Crystal & Space group & Method & Result \\
\hline
Ti5WCo4 & P4/mmm & EAM (force field) & GH 47.08 GPa; VRH Young's modulus 127.2 GPa; elastic constant C11 166.8 GPa; elastic constant C12 130.5 GPa; elastic constant C13 131.7 GPa; elastic constant C33 163.4 GPa \\
BeHg3TeS3 & R3m & SevenNet-0 (machine-learned potential) & GH 13.52 GPa; VRH Young's modulus 36.66 GPa; max. Γ phonon freq. (computed cell) 442.4 cm^-1; enthalpy of mixing ΔH_mix from the P-43m end members BeHg3Te4 and BeHg3S4 14.14 meV per atom; Poisson's ratio νH in the Hill approximation 0.355; aggregate compressional wave velocity VP 2.977 km s⁻¹ \\
ZrPd2Au & I4/mmm & PET-MAD-S 1.6 (machine-learned potential) & GH 52.26 GPa; VRH Young's modulus 139.4 GPa; elastic constant C11 182.7 GPa; elastic constant C12 131.7 GPa; elastic constant C13 107.2 GPa; elastic constant C33 201.0 GPa \\
LiTi3Co8Si4 & Pm-3m & PET-OMat-S (machine-learned potential) & GH 101.2 GPa; VRH Young's modulus 257.7 GPa; max. Γ phonon freq. (computed cell) 465.5 cm^-1; enthalpy of mixing ΔH_mix from the Fm-3m end members TiCo2Si and LiCo2Si -17.77 meV per atom; Poisson's ratio νH in the Hill approximation 0.274; aggregate compressional wave velocity VP 6.997 km s⁻¹ \\